Calculated properties

m-HfO2 (-111) slab in vacuum (P21/c, 6 cation layers), Hf-site In doping in the outermost metal layer, 2 In and 1 vacant O site per 44 Å² of film, uncapped | LDA on r²SCAN+rVV10 geometries (remark: the same calculation in r2SCAN+rVV10 missed its lab check) | segregation energy from the film's middle (negative if favorable): -1.029 eV per In